Simulation summary

Formula, Space group, Method, Field gradient Vzz (Pb) [×10²¹ V/m²], Field gradient's asymmetry (Pb), Field gradient Vzz (Cd) [×10²¹ V/m²], Field gradient's asymmetry (Cd), Field gradient Vzz (Mn) [×10²¹ V/m²], Field gradient's asymmetry (Mn)
PbCd2MnCl8, P2/m, r²SCAN+U+rVV10, -6.96, 0.87, -1.91, 0.76, 2.33, 0.33